Computed values

Crystal  System  Method  Longest Al-H bond length within the adsorbate [Å]
AlH₃(N(CH₃)₃) adsorbed on Al/Co-terminated CoAl(110) precovered with 3.3 PF₃ per nm²  in-plane cell area 0.91 nm²  rev-vdW-DF2  1.93